First-principles data

r²SCAN+rVV10 predicts that the reaction Sr* + en(g) → Sr(en)* (en = ethylenediamine) at a top Sr atom (originally bonded to 7 F) on SrF$_{2}$(111) facet (in-plane supercell area: 1.29 nm2) (remark: not checked against measurements) has a reaction energy of ligand uptake of -0.92 eV.

ωB97M-V//r²SCAN+rVV10 gives the reaction Zr(CF3COO)3* + F* + CF3COOH(g) → Zr(CF3COO)4* + HF(g) at the added Zr atom (originally bonded to 6 F) on β-ZrF$_{4}$(100) with one extra ZrF$_{4}$ unit (in-plane supercell area: 1.54 nm2) (remark: not checked against measurements; a state may be metastable) a reaction energy of ligand uptake of 0.16 eV.

HSE06-D3(BJ)//r²SCAN+rVV10 gives the reaction Al(N2H4)* + N2H4(g) → Al(N2H4)2* at a top Al atom (originally bonded to 5 F) on alpha-AlF$_{3}$ (01-12), 5-fold coordinated site (in-plane supercell area: 1.92 nm2) (remark: not checked against measurements; a state may be metastable) a reaction energy of ligand uptake of -0.64 eV.

ωB97M-V//r²SCAN+rVV10 gives the reaction In* + F* + Hdmae(g) → In(dmae)* + HF(g) (dmae = 2-dimethylaminoethoxide) at a top In atom (originally bonded to 6 F) on InF$_{3}$(01-12) facet (in-plane supercell area: 1.17 nm2) (remark: not checked against measurements) a reaction energy of ligand uptake of -0.81 eV.

rev-vdW-DF2//r²SCAN+rVV10 predicts that the reaction Zr(OH)2* + F* + H2O(g) → Zr(OH)3* + HF(g) at a top Zr atom (originally bonded to 6 F) on (100)-oriented β-ZrF$_{4}$ surface (in-plane supercell area: 1.54 nm2) (remark: not checked against measurements) has a reaction energy of ligand uptake of 0.38 eV.

HSE06-D3(BJ)//r²SCAN+rVV10 gives the reaction Sc* + F* + CH3SH(g) → Sc(SCH3)* + HF(g) at a top Sc atom (originally bonded to 5 F) on ScF3(100) at its fivefold site (1.62 nm² cell) (remark: not checked against measurements; includes a rearrangement of the surface) a reaction energy of ligand uptake of 0.49 eV.

rev-vdW-DF2//r²SCAN+rVV10 predicts that the reaction CoCl* + F* + HCl(g) → CoCl2* + HF(g) at a top Co atom (originally bonded to 5 F) on CoF$_{2}$(110) facet (in-plane supercell area: 1.25 nm2) (remark: not checked against measurements; a structure isn't fully relaxed; its electronic state is in doubt) has a reaction energy of ligand uptake of -0.35 eV.

RPBE//r²SCAN+rVV10 predicts that the reaction Mn(acnac)* + Cl* + Hacnac(g) → Mn(acnac)2* + HCl(g) (acnac = 4-iminopent-2-en-2-olate) at a top Mn atom (originally bonded to 5 Cl) on MnCl$_{2}$(10-14) facet (in-plane supercell area: 1.58 nm2) (remark: not checked against measurements) has a reaction energy of ligand uptake of 1.23 eV.